amorphous In-Ga-Zn-O (In:Ga:Zn = 3:1:2), O atom (bonded to 1 In, 1 Ga and 2 Zn; 3.49 Å from the defect) at interstitial H (charge -1; as H on metal; nearest metals Ga at 1.6 Å, In at 2.2 Å, Zn at 3.2 Å, Zn at 3.3 Å and Zn at 3.3 Å) by HSE06 on r2SCAN geometries (remark: such values missed their lab check; a learned potential made the glass; usually not the lowest form at this charge) → ¹⁷O NMR quadrupolar coupling parameter C_Q 2.77 MHz
8-formula-unit perovskite SrTiO₃ cell containing 1 Al and 1 Ta in place of Ti atoms, lowest arrangement found, stress-free, space group Pm, pseudocubic axes a ≤ b ≤ c by r2SCAN+rVV10 (remark: not checked against measurements; the cell is polar, so this may be a frozen ferroelectric's response; omits the quantum motion that keeps real SrTiO3 non-polar; includes local shifts around the defects) → ionic polarization P_ion (nominal charges) 4.8 μC/cm2